Computed values

Calculations on oxygen vacancy near the HfO2/Ge(001) interface (0.4 Å into the amorphous HfO2 from interface 1, the upper (001) face of Ge against HfO2, at a site bonded to 2 Ge + 1 Hf) with HSE06 hybrid DFT (remark: one site in one model; the carrier is trapped on other atoms nearby; this method missed its lab check) yield a Fermi contact coupling of 73Ge at the atom carrying the most spin, charge state +1 of -151.5 MHz.